Computed values

According to DFT (r2SCAN), hexagonal Pt3HgTl2 [#191] has an E_f of -0.1 eV atom⁻¹. According to r2SCAN+rVV10, rhombohedral PtTe [#166] has an E_f of -0.4 eV atom⁻¹. At the r2SCAN+rVV10 level, RbAg2Sc3Te6 [C2/m] shows an E_f of -1.1 eV atom⁻¹. According to DFT (r2SCAN), trigonal LiAuZn [#156] has an E_f of -0.4 eV atom⁻¹. According to r2SCAN+rVV10, tetragonal CaLaSi4 [#119] has an E_f of -0.6 eV atom⁻¹. At the r2SCAN+D4 level, NbS2Br2 [P-1] shows an E_f of -1.0 eV atom⁻¹. According to DFT (r2SCAN), monoclinic RbBiO2 [#15] has an E_f of -1.4 eV atom⁻¹. At the rev-vdW-DF2 level, orthorhombic Ba5Sb2Te4F8 [#42] shows an E_f of -2.7 eV atom⁻¹. According to DFT (r2SCAN), orthorhombic Cs2LiVS4 [#70] has an E_f of -1.4 eV atom⁻¹. According to r2SCAN+rVV10, AgI [P63/mmc] has an E_f of -0.2 eV atom⁻¹. Measurements on AgI (phase not stated) find a formation enthalpy of -62 kJ/mol (298 K). According to DFT (r2SCAN), cubic LiRhPtGe [#216] has an E_f of -0.6 eV atom⁻¹. According to DFT (r2SCAN), tetragonal TcPt2 [#139] has an E_f of -0.2 eV atom⁻¹. According to r2SCAN+rVV10, orthorhombic ZrSn2 [#70] has an E_f of -0.5 eV atom⁻¹. According to DFT (r2SCAN), Mg3In2N4 [P-3m1] has an E_f of -0.5 eV atom⁻¹. At the DFT (r2SCAN) level, monoclinic BeMo2O7 [#5] shows an E_f of -2.2 eV atom⁻¹. According to DFT (r2SCAN), monoclinic Cs2Pb2Si4O11 [#5] has an E_f of -2.5 eV atom⁻¹. According to r2SCAN+rVV10, orthorhombic K2LiBP2 [#71] has an E_f of -0.5 eV atom⁻¹. At the r2SCAN+rVV10 level, Ca3CrN3 [P63/m] shows an E_f of -1.1 eV atom⁻¹. According to r2SCAN+rVV10, tetragonal Bi3O2SBr3 [#99] has an E_f of -1.0 eV atom⁻¹. At the DFT (r2SCAN) level, RbTaO3 [Pm-3m] shows an E_f of -2.8 eV atom⁻¹. According to DFT (r2SCAN), cubic PdAs [#225] has an E_f of -0.1 eV atom⁻¹. According to DFT (r2SCAN), tetragonal TlAg2Te2 [#139] has an E_f of -0.2 eV atom⁻¹. At the DFT (r2SCAN) level, monoclinic Tl2MoO4 [#5] shows an E_f of -1.7 eV atom⁻¹. According to DFT (r2SCAN), hexagonal CuTi4N3 [#194] has an E_f of -1.5 eV atom⁻¹.